Task: estimate the HLE16 result for ordered PbS0.25Se0.25Te0.5 (Fmmm).
Answer: hole eff. mass (directional harmonic avg.) 0.190 mₑ

Task: estimate the HSE result for ordered Pb2MgSe2.5Te0.5 (P-3m1) (-1.2% biaxial strain parallel to (11-20)).
Answer: strain component in the direction normal to (11-20) 1.026 %

Q: What does HSE give for GeMn2 (P63/mmc) (spin-polarized, FM)?
A: The calculated band gap is 0.00 eV.

Q: What does HSE give for La4PPdS2 (P2/m)?
A: The formation enthalpy is -1.82 eV/atom.

Q: What does GGA-PBEsol give for Al2CoHf2Ir2Ni (P-4m2) (under uniaxial strain of +2% in the [100] direction, other dimensions fixed)?
A: The total magnetic moment per atom is 0.13 μB per atom.

Q: What does r²SCAN give for famatinite-type In0.75Ga0.25As (I-42m) (ε_[001] = -3%, uniaxial)?
A: The strain energy is 4.297 meV per atom and the uniaxial stress (tension positive) is -1.618 GPa.

Q: What does r²SCAN give for C3Ga5N (P63mc) (remark: doubtful)?
A: The CBM effective mass is 0.15 mₑ.

Q: What does HSE06+D3 give for C10H15N3O8 (P1) (under 2 GPa pressure) (remark: doubtful)?
A: The CBM effective mass is 4.95 mₑ.